vdW-DF-cx predicts that a cubic RhNiCuZn(110) slab [F-43m] (8.2 Å film) (remark: doubtful: the smearing may have much effect on the result) has a spin polarization near EF of -16.59 % and a largest on-site spin moment of 0.194 μB.
DFT (PBEsol) predicts that a film, in (110) orientation, of TiW2Mn (about 9 Å thick, with Zr for the outermost Ti) has a spin polarization near EF of -3.54 %.
DFT (r2SCAN) gives V_Fe^{0} in tetragonal HfRu2FeC [P4/mmm] (30-atom cell) a spin polarization near EF of -19.66 % and a largest on-site spin moment of 2.147 μB.
DFT (r2SCAN) gives W_Cr in rhombohedral CaLa2CrO6 [R-3] (1 in 4) a spin polarization near EF of 100 %, a total magnetization of the cell of 8 μB and a largest on-site spin moment of 2.298 μB.
hybrid DFT (HSE06) predicts that a tetragonal Hf5Fe4Pd(101) slab [P4/mmm] (9.1 Å film) (remark: doubtful) has a spin polarization near EF of 9.01 %.
DFT (PBEsol) predicts that orthorhombic Ca5Ir3S4O8 [Amm2] has a spin polarization near EF of -1.92 %, an ω_max(Γ) of the simulation cell of 577.2 cm-1 and a Ca5Ir3O12–Ca5Ir3S12 mixing energy (P-62m endmembers as reference) of 152.2 meV atom⁻¹.
DFT (PBEsol) gives monoclinic Nb2MoAl9 [C2/m] a spin polarization near EF of 10.04 %.
hybrid DFT (HSE06) gives an orthorhombic Co2Ni2GeSi3(110) slab [Fmm2] (8.8 Å film) (remark: doubtful) a spin polarization near EF of 15.04 %.
DFT (PBEsol) predicts that a tetragonal ErMn2Si2(100) slab [I4/mmm] (3.8 Å film) has a spin polarization near EF of -61.74 % and a largest on-site spin moment of 2.510 μB.
hybrid DFT (HSE06) gives a rhombohedral Co2PtNi3(0001) slab [R-3m] (18.5 Å film) (remark: doubtful: the cells may be in different spin or electronic states, so their differences needn't come from the stated change) a spin polarization near EF of -21.30 % and a largest on-site spin moment of 2.221 μB.
r2SCAN+D3(BJ) gives Te_Se (site 3 of 4) in orthorhombic Nb2WReSe8 [Pmm2] (1 in 16) a spin polarization near EF of -20.53 %.
DFT (LDA) predicts that Heusler MnCo2Ge (remark: doubtful: the average over energy may be far from the value at the Fermi level itself, and can even change the other way) has a spin polarization near EF of 25.62 %.
HISS gives Co_In^{0} (next to 1 Co, 4 Hf, 5 In and 2 Zr) in monoclinic Hf2Zr2Co2In5 [P2/m] (33-atom cell) a spin polarization near EF of 24.41 %, a total magnetization of the cell of 7.399 μB and a largest on-site spin moment of 2.001 μB.
DFT (r2SCAN) gives Fe_Sn in rhombohedral Au5Sn [R32] (1 in 4) a spin polarization near EF of -14.02 % and a largest on-site spin moment of 3.458 μB.
WC gives Zr_Sc (next to 1 Co and 7 Ir) in trigonal Sc3Ir2Co [P-3m1] (16.7% Zr) (remark: doubtful: the average over energy may be far from the value at the Fermi level itself, and can even change the other way) a spin polarization near EF of 17.07 %.
hybrid DFT (HSE06) gives a film, in (100) orientation, of Mg2Ru2Sn (about 10 Å thick (on the ordered crystal's own axes), with Zn for the outermost Mg) a spin polarization near EF of 5.31 % and a largest on-site spin moment of 1.607 μB.
HSE06+D3(BJ) predicts that Te_S (site 2 of 8) in trigonal MoVSn2S8 [P3m1] (1 in 32) (remark: doubtful: the average over energy may be far from the value at the Fermi level itself, and can even change the other way) has a spin polarization near EF of 37.38 %.
DFT (PBEsol) predicts that Pd_Si in Heusler Co2FeSi (1 in 8) (remark: doubtful) has a spin polarization near EF of -57.87 %.
DFT (PBEsol) gives Ga_Au (11-fold site) in trigonal CoAu2In2 [P3m1] (1 in 12) (remark: doubtful) a spin polarization near EF of -44.18 % and a total magnetization of the cell of 5.973 μB.
DFT (r2SCAN) predicts that orthorhombic Ir2Ni10Cu3Au [Pmmm] (remark: doubtful) has a spin polarization near EF of -48.91 % and a largest on-site spin moment of 0.718 μB.
DFT (PBEsol) gives Sr_Pr in tetragonal PrNi2Ge2 [I4/mmm] (1 in 5) a spin polarization near EF of 51.70 % and a largest on-site spin moment of 1.978 μB.
MGGAC predicts that Ni substituting for V (site 1 of 4) in ZrTiV2N4 [R3m] (25% Ni) has a spin polarization near EF of 32.52 % and a largest on-site spin moment of 1.507 μB.
DFT (PBEsol) predicts that V_Ni^{0} (site 2 of 3) in tetragonal CrNi7 [P4/mmm] (32-atom cell) (remark: doubtful) has a spin polarization near EF of -30.79 %.
optB88-vdW predicts that Co_Ir in Ir (3.7% Co) has a spin polarization near EF of 0.86 %.
DFT (PBEsol) predicts that Si_Ga (9-fold site) in cubic Gd4PdGa12 [Im-3m] (1 in 24) (remark: doubtful) has a spin polarization near EF of -37.28 % and a total magnetization of the cell of 55.2 μB.
DFT (r2SCAN) gives rhombohedral Ag3CuCo2Sn2 [R-3m] (remark: doubtful) a spin polarization near EF of -33.98 % and a largest on-site spin moment of 1.557 μB.
DFT (LDA) predicts that Fe11Si5 [Pm-3m] (remark: doubtful: the average over energy may be far from the value at the Fermi level itself, and can even change the other way) has a spin polarization near EF of 27.27 %.
DFT (r2SCAN) predicts that tetragonal Zr3Ti5Co2Ag6 [I4mm] (remark: doubtful: the cells may be in different spin or electronic states, so their differences needn't come from the stated change) has a spin polarization near EF of 13.05 % and a Ti4CoAg3–Zr4CoAg3 mixing energy (P4/mmm endmembers as reference) of -2.915 meV atom⁻¹.
DFT (r2SCAN) gives a rhombohedral Co2Ag2Cu(11-20) slab [R3m] (8.0 Å film) (remark: doubtful) a spin polarization near EF of -27.51 %.
rVV10 gives H_i^{0} in rhombohedral MnFeBr4 [R-3m] (24-atom cell) a spin polarization near EF of -99.84 %, a total magnetization of the cell of 35 μB and a largest on-site spin moment of 4.508 μB.
DFT (PBEsol) predicts that the (010) surface of CoCu2Al [C2/m] (5.4 Å film) (remark: doubtful) has a spin polarization near EF of -36.46 %.
DFT (PBEsol) gives V_O^{0} in tetragonal GdSnO [P4/nmm] (24-atom cell) a spin polarization near EF of -49.70 % and a largest on-site spin moment of 6.857 μB.